| crystal | space group | system | method | remark | result |
|---|---|---|---|---|---|
| Ti2ZnN | P63/mmc | - | r²SCAN | - | V/N 13.0 A^3/atom |
| Ta4AuC2As | P-6m2, hexagonal | (11-20) slab, 8.1 Å film | r²SCAN+SOC | - | density of electronic states g(E) within roughly 0.2 eV on either side of the Fermi level 0.527 states/eV per atom |
| HfWSi | Pnma, orthorhombic | (100) slab, 13.8 Å film | LDA | doubtful: it includes the strain energy of another functional's geometry | surface formation energy 3.42 J/m² |
| Cd3In2GeO8 | Cm, monoclinic | V_O[0] defect (site 7 of 8), 28-atom cell, from the pure elements | HSE06 | doubtful: it includes the strain energy of another functional's geometry | E_f 3.05 eV |
| ordered Ba0.5Sr0.5Te | P4/mmm, tetragonal | (110) slab, 13.6 Å film | HSE06 | - | E_vac − E_CBM 2.35 eV |
| FrNa2Bi | Pmmn, orthorhombic | - | PET-MAD-S 1.6 (machine-learned potential) | - | lowest ω_opt(Γ) (< 0 if imaginary) 22.34 cm-1 |
| CaGe2P2 | C2/m, monoclinic | - | r²SCAN+rVV10 | - | a 6.598 Å; cell length b 3.810 Å; lattice parameter c 8.409 Å; D_calc 4.025 g cm⁻³; average nearest-neighbor distance 2.572 Å; average distance d_avg from Ge to the 3 nearest atoms 2.491 Å |
| GaGe2Bi | I-42d, tetragonal | - | r²SCAN | - | density of electronic states g(E) within roughly 0.4 eV on either side of the Fermi level 0.110 states/eV per atom |
| TaIrRh | P63/mmc, hexagonal | (10-10) slab, 15.2 Å film | GGA-PBEsol | - | vacuum work function 4.01 eV |
| ReCl2Br2 | Immm, orthorhombic | - | MGGAC | - | max. atomic spin moment m_s 1.560 Bohr magnetons |
| AlSCl | P21/m, monoclinic | V_Cl[0] defect, 48-atom cell | r²SCAN+D3(BJ)-ATM | - | total magnetic moment per cell 1 Bohr magnetons; max. atomic spin moment m_s 0.294 Bohr magnetons |
| Ru2B3 | P63/mmc, hexagonal | In_Ru defect, 1 in 16 | r²SCAN | - | density of electronic states g(E) within roughly 0.4 eV on either side of the Fermi level 0.232 states/eV per atom |